Computed values

Crystal & System & Theory & Remark & Fermi-contact hyperfine coupling a for silicon-29 [MHz] & Anisotropic HF interaction constant b for ²⁹Si (defined by A∥ = a + 2b) [MHz] \\
\hline
silicon-I & complex of a substitutional Al dopant and a substitutional S dopant (Al$_{Si}$–S$_{Si}$), charge 0, spin 1/2, about Cs symmetry, nucleus: Si with 1 S at 2.30 Å and 3 Si at 2.34 to 2.38 Å, 4.16 Å from the atom with the most spin, mean of 2 alike & DD-PBE0 on HSE06 geometries & the isotropic part lacks core polarization & -4.21 & -4.30 \\